First-principles data

Q: What does DFT (r2SCAN) give for TaNbS₈ in P422 (sheared by +2.4% between the [100] and [001] axes)?
A: The average DOS within approximately ±0.2 eV of the Fermi level is 0.235 states/eV per atom, the E(ε) − E(0) is 1.486 meV/atom and the stress in shear is 1.054 GPa.

Task: estimate the Stillinger-Weber (force field) result for Zn₅HgS₆ in P3m1.
Answer: bulk elastic modulus 78 GPa